- W adatom (single) on W(110), top layer W_3Mn in composition: transition-state theory on r2SCAN+rVV10 with PBEsol's prefactor (remark: not checked against measurements; the added element's arrangement is assumed) adatom hop rate per path along the easy diffusion direction at 25 °C 0.00021 s⁻¹, adatom hop rate per path along the easy diffusion direction at 100 °C 0.34 s⁻¹, adatom hop rate per path along the easy diffusion direction at 250 °C 1600 s⁻¹, adatom hop rate per path along the easy diffusion direction at 400 °C 170000 s⁻¹